Within LAK on r2SCAN geometries, an O atom (bonded to 4 Zn; 3.46 Å from the defect) at interstitial H (charge -1; as a hydroxyl; nearest metals Zn at 2.4 Å, Zn at 2.5 Å, Zn at 2.8 Å, Zn at 2.8 Å and Zn at 2.8 Å) in amorphous In-Zn oxide (In:Zn = 1:1) (remark: such values missed their lab check; a learned potential made the glass; it may ionize in a larger cell; metals trap two of the electrons, and in HSE06 such forms are almost never as stable as charge +1) is found to have a ¹⁷O C_Q of 2.04 MHz.
HO$_{2}$⁻ oxidation of the Si-Si bond in SiH$_{3}$-SiH$_{3}$, a cluster model of silicon, in water (1 additional explicit water molecule(s), etchant 1 mol/L, stepwise oxidation) was studied in LC-ωPBE-D3(BJ)/SMD//B3LYP-D4 (remark: this method missed its lab check; with so few waters the separated reactants lie too high, so the etchant seems too reactive), where its relative Gibbs energy of the pre-reactive complex (25 °C, separated reactants as zero) equals 31.9 kJ/mol, its Gibbs free energy of the intermediate (bond intact) relative to the separated reactants at 25 °C equals 16.5 kJ/mol, its Gibbs energy at 25 °C of the 2nd TS (forming bond Si–O, breaking bonds Si–Si and O–O) minus that of the separated reactants equals 60.9 kJ/mol and its relative Gibbs energy of the post-reaction complex (25 °C, separated reactants as zero) equals -495.1 kJ/mol.
A primary Sb recoil in Sb$_{2}$Te$_{3}$ (quintuple-layer tetradymite, 6 bonded Te, 140 atoms at 0 K with the r2SCAN+rVV10 lattice, PKA direction roughly 3° from [10$\bar{1}$0], 42° from pointing at a bonded neighbour, its line passing 2.1 Å from the Te atom 2.4 Å ahead, a single 9.95 eV recoil event) was studied in HSE06 on r2SCAN geometries (remark: not checked against measurements), where its stored energy E$_{stored}$ of the displacement damage after structural relaxation equals 0.98 eV.
Within LAK on r2SCAN geometries, an In atom (bonded to 5 O at 2.02 to 2.32 Å) in a-In–Ga–Zn–O with cation ratio In:Ga:Zn = 10:1:1 (pristine, quenched model 7) (remark: such values missed their lab check, which had only other elements; a learned potential made the glass) is found to have a C_Q(¹¹⁵In) of 237 MHz.